With PET-MAD-S 1.6+D3(BJ) (machine-learned potential), we obtain for a free-standing 2D crystal of Hf3S4Se2 [#12] (2L) a cleavage energy of 0.35 J/m^2.

Calculations on NiFe(11-20) surface [#187] (film thickness 4.9 Å) with PBEsol (remark: doubtful) yield a degree of spin polarisation around E_F of -68.37 %.

With PBE+D3, we obtain for a free-standing 2D crystal of ordered SnS1.75Se0.25 [#8] (layer count 1) a theoretical band gap E_g of 1.12 eV.

With LDA, we obtain for a free-standing 2D crystal of CdGeI4 [#6] (3L) an IP of 5.72 eV.

Calculations on Pt2CuAl [P4/mmm] with PBE yield a density of states N(E) averaged over approximately E_F ± 0.4 eV of 0.204 states/eV per atom.

Calculations on a substitutional In impurity at the Cd site in CdTe (cadmium(II) telluride) [#119] (+0.75% biaxial strain in the (001) plane, 1/16 doping) with SCAN (remark: doubtful: the moment doesn't fit the electron count, so bands are partly filled on this k-mesh) yield a net spin magnetization integrated over the cell of 0.500 μ_B and a largest local spin magnetic moment μ_spin of 0.094 μ_B.

Calculations on InCu3O2(0001) surface [#166] (film thickness 9.8 Å) with PBE (remark: doubtful: it includes the strain energy of another functional's geometry) yield a surface energy per unit area of 0.21 J/m^2.

Calculations on the (110) surface of MnCoCuAl [P4mm] (8.3 Å film) with SevenNet-l3i5 (machine-learned potential) (remark: not the ground state) yield a surface energy per unit area of 1.47 J/m^2.

With MACE-MPA-0 (machine-learned potential), we obtain for a neutral Sn vacancy defect (site 4 of 4) in ordered PbSn2S1.5Se1.5 [#6] (24-atom host supercell, chemical potentials taken from the elemental phases) a formation enthalpy of 0.65 eV.

Calculations on the (010) surface of WGeSi [Cm] (9.2 Å film) with PBEsol yield an average nearest-neighbor distance ⟨d_NN⟩ of 2.547 angstrom, a film thickness t from the outermost nuclear positions of 7.322 angstrom and a shortest interatomic distance of 2.493 angstrom.

In experiments on AlN (phase not stated), the electron affinity is 1.9 eV (clean surface, approximate). Calculations on zincblende aluminium nitride(110) surface (film thickness 20.1 Å) with PBEsol yield an electron affinity of 3.06 eV.

Calculations on In2AlAs2Sb [#44] with SevenNet-l3i5 (machine-learned potential) yield a bulk modulus of 50 GPa.

With PBEsol, we obtain for a film, in (010) orientation, of ordered Mg0.5Zn0.5O (approximately 11 Å in thickness, {10-10}-oriented in the parent hexagonal frame, cadmium in place of the outermost magnesium) an average nearest-neighbor distance ⟨d_NN⟩ of 1.979 angstrom, a thickness between the outermost atoms of 9.697 angstrom and a separation between a replacement atom and the closest atom in the rest of the thin film of 2.104 angstrom.

Calculations on a neutral Ge vacancy (next to 1 Ge, 6 Pt and 1 Si) in Pt8Ge3Si5 [Pm] (32-atom cell, from the pure elements) with PBEsol (remark: doubtful: it includes the strain energy of another functional's geometry) yield a formation enthalpy of 1.20 eV.

Calculations on fcc copper(111) surface (film thickness 12.4 Å) with PBEsol yield a density of states N(E) averaged over approximately E_F ± 0.2 eV of 0.313 states/eV per atom.

With PET-OMat-S+D3(BJ) (machine-learned potential), we obtain for a neutral Hg vacancy defect in ordered Cd0.5Hg0.5S0.5Te0.5 [#156] (36-atom host supercell, chemical potentials taken from the elemental phases) a formation enthalpy of 1.61 eV.

Calculations on a substitutional Zn impurity at the Cu site in RbCuTe [#129] (25% Zn doping, +1% biaxial strain in the (001) plane) with PBE yield a unit cell dimension a of 4.769 angstrom, a lattice parameter c of 8.075 angstrom, a mean dopant-site bond length (CN = 4) of 2.821 angstrom and a relative change in volume per atom of 0.127 %.

With rev-vdW-DF2, we obtain for a free-standing 2D crystal of ScNbSe4 [#10] (layer count 1) a cleavage energy of 0.40 J/m^2.

Calculations on Si3CSn2 [#44] with PET-OMat-S (machine-learned potential) yield a heat of formation of 0.44 eV atom⁻¹.

With MACE-MPA-0 (machine-learned potential), we obtain for TaMo2 [#69] a volume of 16.5 Å³ per atom.

With r²SCAN, we obtain for a substitutional vanadium impurity at the Mo site in MoRu3 [#194] (x_V = 16.7%) a unit cell dimension a of 5.451 angstrom, a lattice parameter c of 4.317 angstrom, a mean dopant-site bond length (CN = 12) of 2.684 angstrom and a relative change in volume per atom of -0.606 %.

With rev-vdW-DF2, we obtain for a film, in (010) orientation, of YScInN3 (around 7 Å in thickness, indices relative to the ordered structure's axes, outermost Y exchanged for Lu) an IP of 4.23 eV.

With PBE, we obtain for C substituting for B in ScCo3B2 [P6/mmm] (16.7% C) a unit cell dimension a of 4.881 angstrom, a lattice parameter c of 2.950 angstrom, a mean dopant-site bond length (CN = 6) of 1.962 angstrom and a relative change in volume per atom of -0.815 %.

With LDA, we obtain for a (001)-oriented surface of CdO (cadmium monoxide) [#225] (film thickness 14.1 Å) a workfunction of 5.11 eV.